First-principles data

Calculations on the reaction Zn(C2H5)2(g) + H* → ZnC2H5* + C2H6(g) (exchange with a surface group; the molecule's C atom bonds to the surface group's H atom, and the rest of the molecule stays on the surface) at a surface N atom on GaN(000-1) surface with hydrogen adatoms (H-covered to 0.75 monolayer, 1.05 nm² periodic surface cell) with r2SCAN+rVV10 (remark: not checked against measurements) yield an adsorption energy before reaction (negative if bound) of -1.24 eV, a reaction energy (from the separated reactants to the separated products) of -0.92 eV, a reaction energy (from the separated reactants to the adsorbed products, before desorption) of -1.21 eV and a desorption energy of the gaseous product of 0.29 eV. Calculations on a C atom (in C3H9OSi; bonded to 3 H and Si; C-Si 1.88 Å) of reacted SiMe3(OH) (split into C3H9OSi (on Hf) and H (on O)) on bare monoclinic HfO2(-111) (coverage 0.76 per nm²) with PBEsol ΔSCF on r2SCAN+rVV10 geometries (remark: its lab check passed, but had no case like this; other products may be lower) yield a core-level C 1s binding energy (from the vacuum level of the adsorbate-free surface, calibrated to one measured line) of 289.04 eV. With harmonic transition-state theory on r2SCAN+rVV10//rev-vdW-DF2, we obtain for the step CH3CH2I* → CH2CH2I* + H* on DMBD-precovered Ru(0001) (1.3 DMBD/nm²) (1.59 nm² cell, dmbd: 2,3-dimethylbutadiene) (remark: the same calculation in rev-vdW-DF2 missed its lab check on clean surfaces' barriers; any barrier to entering the layer is left out; may be too fast, as any rise to the separated fragments isn't counted; a reactant or product has no intact minimum; further bonds break past the saddle) a log10 of the reaction probability per collision from the gas (300 °C, if the layer doesn't block it) of 0.0. With B3LYP-D4/C-PCM with no outer waters, we obtain for aqueous [CrI(H2O)5]²⁺ (octahedral, quartet) a O-H bond length of the most positive H of 0.975 Å, a zero-point energy of 335.8 kJ/mol and a coordination number of Cr of 6. Calculations on C2/m β-Ga2O3 with 8.33% Re-for-Ga substitution (3.2×10²¹ dopants per cm³) (neutral dopants periodically arranged on sites with 6-fold oxygen coordination, undoped lattice constants from r2SCAN, SOC omitted) with TASK on r2SCAN geometries (remark: not checked against measurements) yield a mean energy of the minority-spin Re d level in the conduction band (above the valence band edge) of 5.95 eV, a bottom of the minority-spin Re d level in the conduction band (above the valence band edge) of 5.60 eV, a top of the minority-spin Re d level in the conduction band (above the valence band edge) of 6.23 eV, a filling of the minority-spin Re d level in the conduction band of 0.0 % and a share on Re of the minority-spin Re d level in the conduction band of 78 %. With rev-vdW-DF2, we obtain for the reaction HCHO* → HCO* + H* on Mo(110) precovered with 2.3 (Cp) per nm² (1.75 nm² cell) (remark: this method missed its lab check on clean surfaces' barriers) an activation barrier from the adsorbed reactant of 0.35 eV and a reverse activation barrier from the separately adsorbed products of 0.74 eV. With r2SCAN, we obtain for Ta on In's site in InAl3As4 [P-43m] (an ordered alloy) a distance from the Ta atom to its nearest neighbour, As (charge +2) of 2.50 Å, a displacement of the Ta atom from the lattice site (charge +2) of 0.01 Å, a distance from the Ta atom to its nearest neighbour, As (charge +1) of 2.53 Å, a displacement of the Ta atom from the lattice site (charge +1) of 0.01 Å, a distance from the Ta atom to its nearest neighbour, As (charge 0) of 2.56 Å and a displacement of the Ta atom from the lattice site (charge 0) of 0.00 Å. Calculations on a single Mo adatom on 1.5% biaxially tensile-strained Pt(111) with RPBE (remark: not checked against measurements) yield a hopping diffusion barrier in the easiest direction of 0.515 eV and a barrier for exchange with a surface atom of 0.665 eV. With PBEsol ΔSCF on r2SCAN+rVV10 geometries, we obtain for a C atom (bonded to 3 F and C; one of 2 alike) of intact adsorbed hexafluoroacetylacetone (enol) on ZnO(10-10) (wurtzite), fluorinated, 11.9 F per square nanometre (adsorbate coverage of 0.75 per nm²) (remark: not checked against measurements; the surface is metastable, as it has a lower form; at best metastable, as a reacted form is lower; a bond of the surface opens) a core-level C 1s binding-energy shift (relative to C bonded to 3 F and C in gaseous Hhfac, a mean over 2 such atoms) of -0.11 eV. With r2SCAN+rVV10, we obtain for gold (111) surface, bare before adsorption, with 20.6 × 10¹⁴ F atoms/cm² adsorbed (0.87 nm² surface cell) (remark: a rebuilt layer, which a real surface needn't reach; from a provisional projection) a mean ICOHP of the intact back bonds to Au before the modification (surface Au bonded to 1 F of the added atoms) of -0.66 eV and a mean ICOHP of the intact back bonds to Au after the modification (surface Au bonded to 1 F of the added atoms) of -0.73 eV. With B3LYP-D4/C-PCM, we obtain for the initial intermediate in aqueous-phase Ti–O bond breaking by HF2⁻ in the Ti(OH)3–OTi(OH)3 cluster model of TiO2 (4 further explicit waters, etchant at 1 mol/L, a path on which the metal first binds the new group; at this point: with the bond whole and a new group other than water on the metal) a Ti-O distance (bond to the leaving group) of 1.890 Å, a Ti-F distance (new bond) of 1.875 Å and an angle between the new bond and the bond to the leaving group of 162 degrees. Calculations on an ordered monolayer of the thiol C11H24OS (R-SH → RS* + H*, R = 11-hydroxyundecyl, H* on a surface anion) on bare rutile TiO2(110) (3.49 molecules per nm², 2 per cell) with rev-vdW-DF2 (remark: this kind of calculation missed its lab check; sensitive to the slab's thickness; such changes were mostly too negative; protons moved, so the layer isn't quite the equation's product) yield a change in work function on coating (the step in the vacuum level, with no band bending) of -1.36 eV. With G0W0@ωB97X-D3(BJ)//ωB97X-D3(BJ), we obtain for gaseous Mo(OAc)3 (name: tris(acetato)molybdenum) (remark: not checked against measurements) a binding energy of occupied level 13 (counted from the highest, with levels of like energy grouped) of 16.4 eV, a binding energy of occupied level 14 (counted from the highest, with levels of like energy grouped) of 16.4 eV, a binding energy of occupied level 15 (counted from the highest, with levels of like energy grouped) of 16.8 eV, a binding energy of occupied level 16 (counted from the highest, with levels of like energy grouped) of 18.5 eV, a binding energy of occupied level 17 (counted from the highest, with levels of like energy grouped) of 24.4 eV and a binding energy of occupied level 18 (counted from the highest, with levels of like energy grouped) of 30.3 eV. With r2SCAN+rVV10, we obtain for the reaction Si-O + H2 → Si-H + H-O of one molecule with one Si-O bond in amorphous SiO_x (x = 1.75) in a supercell of composition Si40O70 (at one 1.65 Å bond picked for a low transition state, with the attacked Si bonded to 2 O and 2 Si, and the leaving O to 2 Si at an angle of 146° to the bond, with the molecule beside it, before it reacts) (remark: the glass is a bond-switching model) a Bader charge of the attacked Si of 1.90 e, a Bader charge of the leaving O of -1.63 e, a Bader charge of the molecule's attacking H of -0.01 e and a Bader charge of the transferred H of 0.01 e. Calculations on an isolated 1.11 nm thick (10-10) slab of Ni2Al3 [P-3m1] (10-layer slab, Al-terminated on both sides) with RPBE on rescaled r2SCAN geometries yield a density of states at the Fermi level of 0.277 states/(eV atom). Calculations on h-BN monolayer, free-standing, with a 21.8° tilt grain boundary of 5- and 7-membered rings with like-atom N-N bonds, and one Nb atom with RPBE on r2SCAN+rVV10 geometries (remark: not checked against measurements; the highest hop lies on one face, not in the crossing) yield a barrier to pass through the sheet from its deepest site of 4.02 eV. Calculations on a bilayer of WSiGeN4 (N-Si-N-W-N-Ge-N from the bottom) on WSi2N4 in AbBcBbA CbBaBbC stacking (sites lettered from the bottom, anions in capitals, strained to a common lattice) with HSE06-D3(BJ) on r2SCAN+rVV10 geometries (remark: not checked against measurements) yield an electrostatic potential step (vacuum above minus below) of -557.6 mV. Calculations on the reaction O-H* + O-Fe(C5H5)* → (O)2Fe* + CpH (later ligand exchange; following O-H* + FeCp2 → O-Fe(C5H5)* + CpH; the grafted Fe is bonded to one O and one OH of the surface) on amorphous SiO2 with 4.1 OH per nm² (1.45 nm² cell) with HSE06-D3(BJ)//r2SCAN+rVV10 (remark: not checked against measurements; its electronic state is in doubt; one patch of a glass that a learned potential made) yield a reaction energy (to the separated products, at the best site found) of 0.96 eV. Calculations on Y on C's site in C [Fd-3m] (net spin 0 μB at charge +1 and 1 μB at charge 0) with HSE06 (remark: the spin is unsure; may be a broken-symmetry spin state; such values missed their lab check) yield a relaxation energy (charge +1, from the geometry of charge 0) of 0.09 eV, a Huang Rhys factor (charge +1, from the geometry of charge 0) of 1.1, an effective phonon energy (charge +1, along the +1/0 configuration coordinate) of 79 meV, a relaxation energy (charge 0, from the geometry of charge +1) of 0.09 eV, a Huang Rhys factor (charge 0, from the geometry of charge +1) of 1.1 and an effective phonon energy (charge 0, along the +1/0 configuration coordinate) of 80 meV. With HSE06 on r2SCAN geometries, we obtain for an O atom (bonded to 1 In and 3 Zn; 3.58 Å from the defect) at an O vacancy holding two H (charge 0; as two H on metals; the missing O was bonded to 3 In and 1 Zn; nearest metals In at 1.7 Å, Zn at 2.3 Å, In at 2.4 Å, In at 2.7 Å and In at 3.6 Å) in a-InZnO (In:Zn = 1:3) (remark: such values missed their lab check; a learned potential made the glass) a quadrupole coupling C_Q of ¹⁷O of 4.14 MHz. Calculations on Ga on Ge's site next to N on Ge's site in diamond-cubic Ge [Fd-3m] (at the measured lattice, charge -1, spin 1/2, about C3v symmetry, nucleus: Ge with 4 Ge at 2.45 to 2.47 Å, 6.36 Å from the atom with the most spin, mean of 6 alike) with r2SCAN on HSE06 geometries (remark: the cell is far too small for this state; sensitive to the k-mesh; the isotropic part lacks core polarization) yield an isotropic ⁷³Ge hyperfine coupling a of -16.7 MHz and an axial ⁷³Ge hyperfine coupling b (A∥ = a + 2b) of -0.45 MHz. With HSE06+D3(BJ), we obtain for a near-interface O dangling bond back-bonded to two Al for amorphous Al2O3 on monolayer MoS2 (2.1 Å into the amorphous Al2O3 from interface 2, total charge 0, reaction: O-H → bare O + H on a nearby anion) (remark: one path at one site in one model; not checked against measurements) an energy of the initial state relative to the neutral passivated site alone of 0.04 eV, an energy of the transition state relative to the neutral passivated site alone of 1.48 eV and an energy of the final state relative to the neutral passivated site alone of 1.05 eV. Calculations on oxygen interstitial close to the amorphous ZrO2/amorphous Al2O3 interface (in amorphous ZrO2, 2.7 Å away from interface 1, relaxed coordination 1 × Al + 1 × O in charge state +2 and 3 × Al in charge state -2) with TASK (remark: one site in one model; includes a wider rearrangement of the stack; the defect moves or rebonds away from this site; not converged with the cell's size; its depth differs with its charge; the same calculation in HSE06 missed its lab check) yield an effective correlation energy U (charge 0) of 0.32 eV and an effective correlation energy U (charge -1) of 0.05 eV. With r2SCAN-D4/SMD//B3LYP-D4, we obtain for the NH3-assisted SiH(OH)2-NHSiH3 + H2O reaction (aqueous Si–N cleavage, silicon nitride cluster model) (explicit solvation by 3 further H2O, 1 mol dm⁻³ etchant, by an associative mechanism) (remark: this method missed its lab check; the change with temperature is unreliable; ωB97M-V's Si-N barriers are far below those from measured etch rates) a log10 of the Eyring rate per bond in s⁻¹ (80 °C, 1 mol/L of etchant) of 4.8.